fcc Al Σ11 (113)[11̄0] symmetric tilt grain boundary containing Ga solute, Γ = 1/0.93 atoms/nm² / DFT-PBEsol (remark: the same calculation in r2SCAN missed its lab check) / segregation energy from a substitutional site in bulk Al (negative if bound) (most stable site): -0.10 eV